Computed values

[TASK] K3RbHgP2 (R3m): effective mass of electrons = 1.14 mₑ
[DFT-PBEsol] NbPtSSe3 (P3m1): electronic density of states near the Fermi level (within about 0.2 eV) = 0.443 states/eV per atom
[r2SCAN+D3(BJ)-ATM] C10H12Cl2AgN4O2 (P-1), at 1.5 GPa (remark: doubtful: the average over energy may be far from the value at the Fermi level itself, and can even change the other way): electronic density of states near the Fermi level (within about 0.4 eV) = 0.088 states/eV per atom
[DFT-r2SCAN] In6PSb5 (Pmm2): density ρ = 5.491 g cm⁻³, mean nearest-neighbour (NN) spacing = 2.746 Å, unit-cell parameter a = 4.557 Å, unit-cell parameter b = 13.72 Å, c lattice constant = 6.429 Å, mean bond length between the P site and its 4 nearest neighbours = 2.623 Å